Simulation summary

crystal	symmetry	experiment	functional	result
Sc<sub>3</sub>GaS<sub>6</sub>	R3	-	DFT (r2SCAN)	density ρ 3.22 g/cc; decomposition energy ΔE<sub>d</sub> (compound minus competing phases) 103 meV/atom; cohesive energy of the solid 5.01 eV/atom
Cu2CoTeO6	Ibca	-	r2SCAN+U+rVV10	density ρ 6.25 g/cc; decomposition energy ΔE<sub>d</sub> (compound minus competing phases) 0 meV/atom
antiperovskite Nd<sub>3</sub>InN	-	-	DFT (r2SCAN)	density ρ 7.34 g/cc; decomposition energy ΔE<sub>d</sub> (compound minus competing phases) -111 meV/atom; DOS at the Fermi level 0.36 per eV per atom
La<sub>2</sub>FeGaO<sub>6</sub>	P2<sub>1</sub>/c	-	r2SCAN+U	density ρ 6.88 g/cc; decomposition energy ΔE<sub>d</sub> (compound minus competing phases) 11 meV/atom
MgB<sub>12</sub>	Fm-3m	MgB12 (phase not stated): density 2.46 g/cm³ (293 K)	DFT (r2SCAN)	density ρ 2.50 g/cc; decomposition energy ΔE<sub>d</sub> (compound minus competing phases) 90 meV/atom; cohesive energy of the solid 5.86 eV/atom
La2Pd5Ga3	P-4m2	-	DFT (r2SCAN)	density ρ 8.69 g/cc; decomposition energy ΔE<sub>d</sub> (compound minus competing phases) 42 meV/atom; cohesive energy of the solid 4.51 eV/atom; DOS at the Fermi level 0.47 per eV per atom
Ba<sub>3</sub>ZnO<sub>4</sub>	Pnma	-	r2SCAN+rVV10	density ρ 6.44 g/cc; decomposition energy ΔE<sub>d</sub> (compound minus competing phases) 80 meV/atom; cohesive energy of the solid 4.99 eV/atom
Ti4GaC2	Cmcm	-	r2SCAN+rVV10	density ρ 5.24 g/cc; decomposition energy ΔE<sub>d</sub> (compound minus competing phases) 36 meV/atom; cohesive energy of the solid 6.27 eV/atom; DOS at the Fermi level 0.50 per eV per atom